DFT results

the gas-phase reaction CoCl2(NHMe2) → CoCl2 + HNMe2 by a collision-limit estimate on ωB97M-V//PBE0-D3(BJ) (remark: not checked against measurements) => upper limit of log10 k∞ (k∞ in s⁻¹) at 200 °C 4.0, upper limit of log10 k∞ (k∞ in s⁻¹) at 300 °C 6.3, upper limit of log10 k∞ (k∞ in s⁻¹) at 400 °C 8.0
amorphous SiO$_{2}$ surface with an OH density of 4.1 nm⁻², reaction Si(OH)(OtBu)3 → C12H27O4Si* + H* (by O-H scission, opening one of the surface's Si-O bonds; Si(OH)(OtBu)3 = tris(tert-butoxy)(hydroxy)silane), 1.45 nm² of surface per supercell by HSE06-D3(BJ)//r2SCAN+rVV10 (remark: not checked against measurements; one patch of a glass that a learned potential made; the slab has a lower form) => adsorbed-product state energy with respect to the isolated reactants (with annealing of the surface) -1.61 eV
amorphous HfO2 with 6.7 OH per nm², H2 adsorbed on a full inhibitor layer of aniline (bound by aniline + OH* → C6H6N* + H2O; 4.2 per nm²), 1.19 nm² cell, gas at 10 Pa by transition-state theory on ωB97M-V//r2SCAN+rVV10 (remark: r2SCAN+rVV10 missed its lab check on layers' densities and losses; one patch of a glass that a learned potential made) => log10 of the equilibrium fractional coverage by the intact molecule at 250 °C, ignoring reactions -9.0
amorphous InGaZnO$_{4}$ surface with an OH density of 6.9 nm⁻², inhibitor layer of (dimethylamino)trimethylsilane (bound by SiMe3(NMe2) + H* → SiC3H9* + C2H7N), 1.16 nm² of surface per supercell by optB88-vdW//r2SCAN+rVV10 (remark: r2SCAN+rVV10 missed its lab check on layers' densities and losses; one patch of a glass that a learned potential made; the slab has a lower form) => saturation uptake per unit area, until sites run out or further molecules gain over 0.5 eV less than the first 2.6 molecules per nm²